First-principles data

Within ωB97M-V/C-PCM//B3LYP-D4, ethylenediamine-assisted hydrolysis of the Si–C bond in the low-k organosilicate cluster model Si(OH)2F–CH3 in aqueous solution (microsolvated by 3 extra waters, 1 mol/L etchant, associative route) (remark: this method missed its lab check) is found to have a Δ‡G at 25 °C (greatest increase from the reactants or any preceding local minimum) of 130.1 kJ/mol and a decadic logarithm of the Eyring–Polanyi rate per bond in s⁻¹ at 25 °C with etchant at 1 mol dm⁻³ of -10.0.